Q: What does r2SCAN meta-GGA give for the Ga_As defect near the HfO$_{2}$-on-GaAs(110) interface (depth 1.1 Å into GaAs from interface 1 (top GaAs(110)/HfO$_{2}$ interface), bonded to 3 Ga and 1 Hf) (remark: one site in one model; not converged with the cell's size; the same calculation in HSE06 missed its lab check)?
A: The transition level above valence band of GaAs (0/-1) is 0.69 eV and the transition level above valence band of GaAs (-1/-2) is 0.80 eV.

Task: estimate the TASK result for As-site Ga near the Al$_{2}$O$_{3}$/GaAs(001) interface with arsenic-terminated GaAs (6.5 Å into the GaAs from interface 2, the lower As-terminated (001) face of GaAs against Al2O3, at a site bonded to 4 Ga) (remark: one site in one model; not converged with the cell's size; the same calculation in HSE06 missed its lab check).
Answer: transition level above valence band of GaAs (0/-1) 0.31 eV

Q: What does HISS give for a single arsenic vacancy near the interface of fully strained Al$_{0.25}$Ga$_{0.75}$As on (001)-oriented GaAs (GaAs side of interface 1, depth 0.7 Å, 4 Ga first neighbours) (remark: one site in one model; a metastable level in HSE06; the defect moves or rebonds away from this site; not converged with the cell's size; the same calculation in HSE06 missed its lab check)?
A: The transition level above valence band of GaAs (-1/-2) is 1.28 eV and the transition level above valence band of GaAs (-2/-3) is 0.82 eV.

Q: What does TASK give for P vacancy near the interface of coherently strained In$_{0.5}$Ga$_{0.5}$P on GaAs(001) (In$_{0.5}$Ga$_{0.5}$P side of interface 1, d = 3.5 Å, NN = 2 Ga + 2 In) (remark: one site in one model; a metastable level in HSE06; includes a wider rearrangement of the stack; not converged with the cell's size; the same calculation in HSE06 missed its lab check)?
A: The transition level above valence band of GaAs (-2/-3) is 1.33 eV.